Simulation summary

Within PBEsol against the same mixture relaxed again, Li3SnGe2 [Cmcm, #63] (compare: mixture) is found to have a formation energy with respect to competing phases (PBEsol) of 71 meV atom⁻¹.